Task: estimate the rev-vdW-DF2 with spin-orbit coupling result for polar α-In2Se3-type monolayer Al2Se3 covered with a monolayer of MoS2 (2×2 on √3×√3 cells, rotated by 30°, the polar layer strained to fit, the polar layer's dipole towards MoS2, which lies on its fourfold side) (remark: not checked against measurements).
Answer: theoretical band gap 0.17 eV

Q: What does rev-vdW-DF2 give for the reaction Al(CH3CH(CH2)CH3)(iPr-amd)* → Al(iPr-amd)* + CH3CH(CH2)CH3* on Al/Co-terminated CoAl(110) (iPr-amd: N,N'-diisopropylacetamidinate)?
A: The Al-C distance in the transition state (breaking bond) is 3.36 Å, the magnitude of the transition state's imaginary frequency (rigid slab) is 35 cm-1, the net Bader charge on the adsorbate in the transition state is 0.46 e and the zero-point correction to the forward barrier is -0.04 eV.

Task: estimate the transition-state theory on rev-vdW-DF2//r2SCAN+rVV10 result for the reaction Mo(CO)6 → Mo(CO)5* + CO* at a full inhibitor layer of hexanethiol (bound by HexSH → C6H13S* + ½ H2; 6.1 per nm²), less one molecule per cell, on clean W(110) surface (1.48 nm² cell, gas at 10 Pa) (remark: not checked against measurements; a lower path may exist; from a constrained structure, not a true saddle; the reference layer relaxed to a lower form; the top may be a constrained point on the way into the layer; with estimated vibrations).
Answer: Arrhenius activation energy of the reaction from the adsorbed state (250 °C) 3.36 eV, log10 of the rate constant of the reaction from the adsorbed state in s⁻¹ (250 °C) -22.0, log10 of the reverse rate constant in s⁻¹ (250 °C) -23.1 and log10 of the reaction probability per collision (250 °C) -35.5

Task: estimate the r2SCAN+rVV10//rev-vdW-DF2 result for cyclic CH2CH2CH2CH2CHCH adsorbed on the Si-terminated TiSi(210) surface (lattice parameters b < c < a) (remark: the same calculation in rev-vdW-DF2 missed its lab check on binding energies).
Answer: harmonic free energy of adsorption at 10 Pa (200 °C) 0.35 eV, harmonic free energy of adsorption at 10 Pa (300 °C) 0.59 eV and harmonic free energy of adsorption at 10 Pa (400 °C) 0.83 eV

Task: estimate the r2SCAN result for an O atom (bonded to 1 Ga and 2 Zn; to 1 Ga and 3 Zn without the defect; 3.20 Å from the defect) at an O vacancy (charge +2; the missing O was bonded to 2 Ga and 1 Zn; nearest metals Ga at 2.2 Å, Zn at 2.3 Å, Ga at 2.6 Å, Zn at 3.0 Å and Ga at 3.3 Å) in amorphous InGaZnO4 of low density (5.24 g/cm³) (remark: such values missed their lab check; a learned potential made the glass; the structure isn't a minimum in HSE06; includes a lasting rearrangement of the glass).
Answer: quadrupole coupling C_Q of ¹⁷O 4.21 MHz and field-gradient asymmetry η 0.79

Q: What does LDA give for Pr-doped polar orthorhombic ZrO2 (Pca2₁) with Pr on 6.25% of cation sites and charge-compensating vacancies on 1.56% of O sites (stress-free, one quasi-random Zr30Pr2O63 cell) (remark: not checked against measurements)?
A: The lattice constant a is 5.236 Å, the lattice constant b is 5.040 Å and the lattice constant c is 5.071 Å.

Task: estimate the HSE06 on r2SCAN+rVV10 geometries result for wurtzite GaN doped with 50% Sc on the cation sites ((0001) film at +1% biaxial strain, one quasi-random Ga24Sc24N48 cell, uniform polarization reversal through the layered hexagonal structure).
Answer: theoretical band gap (at the transition state) 2.51 eV

Task: estimate the harmonic transition-state theory on optB88-vdW//rev-vdW-DF2 result for the splitting of surface-bound Ta(NH2)Br into surface-bound TaBr and NH2 on the nitrogen-terminated (10-11) face of the epsilon phase of TaN (remark: the same calculation in rev-vdW-DF2 missed its lab check on barriers).
Answer: log10 of the forward rate constant in s⁻¹ (200 °C) 5.9, log10 of the forward rate constant in s⁻¹ (300 °C) 7.2, log10 of the forward rate constant in s⁻¹ (400 °C) 8.0 and log10 of the backward rate constant in s⁻¹ (300 °C, per site at unit coverages) 6.4